DFT results

Task: estimate the HSE06 result for Sn substituting for In adjacent to a vacant O site in c-In2O3 (6-coordinate In site, mean In–O bond length 2.19 Å, spin-only moments 1 μB (charge +2) and 0 μB (charge +1)) (remark: one charge is never the lowest (negative U); the pair isn't bound at some charges; the host also self-traps holes; such barriers missed their lab check, and real ones can be far lower).
Answer: classical hole trapping barrier from configuration-coordinate potential energy curves, defect charge +1 before capture 0.39 eV

Q: What does r²SCAN give for interstitial O in β-Ga2O3 in C2/m (net spin 1 μB at charge +1 and 0 μB at charge 0) (remark: the host also self-traps holes; from an extrapolated curve; such barriers missed their lab check, and real ones can be far lower)?
A: The classical hole trapping barrier from configuration-coordinate potential energy curves, defect charge 0 before capture is 0.08 eV and the Marcus barrier for valence-band hole capture by the 0 charge state is 0.09 eV.

Q: What does HISS give for Cu substituting for Si in 3C-SiC in F-43m, No. 216 (M_tot = 3 μ_B at q = 0, M_tot = 2 μ_B at q = -1) (remark: the spin is unsure; from an extrapolated curve; such barriers missed their lab check, and real ones can be far lower)?
A: The classical barrier for electron capture at charge state 0 (configuration-coordinate diagram) is 0.70 eV.

Q: What does DD-r²SCAN give for B substituting for Ga adjacent to Li substituting for Ga in wurtzite GaN (total magnetization (μB): 1 for q = +1, 0 for q = 0, metastable minimum for q = 0) (remark: the same atoms are lower as another defect; from an extrapolated curve; such barriers missed their lab check, and real ones can be far lower)?
A: The classical hole trapping barrier from configuration-coordinate potential energy curves, defect charge 0 before capture is 0.08 eV.

Q: What does DD-r²SCAN give for Ag on Hf's site in HfZrO4 in Pc (net spin 1 μB at charge -2 and 0 μB at charge -3) (remark: such barriers missed their lab check, and real ones can be far lower)?
A: The classical barrier for electron capture at charge state -2 (configuration-coordinate diagram) is 1.00 eV and the ΔEb for e⁻ capture (Marcus), initial charge state -2 is 0.98 eV.

Q: What does HISS give for N substituting for O in monoclinic ZrO2 (O site with Zr coordination number 3 and average bond distance 2.09 Å, supercell moment 1 μB for charge 0, 0 μB for charge -1, metastable atomic arrangement for charge -1) (remark: one charge is never the lowest (negative U); the host also self-traps holes; such barriers missed their lab check, and real ones can be far lower)?
A: The classical hole trapping barrier from configuration-coordinate potential energy curves, defect charge -1 before capture is 0.44 eV and the Marcus barrier for valence-band hole capture by the -1 charge state is 0.43 eV.

Q: What does DD-r²SCAN give for Tc substituting for Si in beta-Si3N4 in P6_3/m, No. 176 (M_tot = 2 μ_B at q = -5, M_tot = 1 μ_B at q = -6) (remark: an unsure charge correction; such barriers missed their lab check, and real ones can be far lower)?
A: The classical barrier for electron capture at charge state -5 (configuration-coordinate diagram) is 0.01 eV and the ΔEb for e⁻ capture (Marcus), initial charge state -5 is 0.00 eV.

Task: estimate the r²SCAN result for Sb substituting for Zn in wurtzite ZnO in P6_3mc, No. 186 (total magnetization (μB): 0 for q = +3, 1 for q = +2, metastable minimum for q = +3) (remark: one charge is never the lowest (negative U); such barriers missed their lab check, and real ones can be far lower).
Answer: classical hole trapping barrier from configuration-coordinate potential energy curves, defect charge +2 before capture 0.09 eV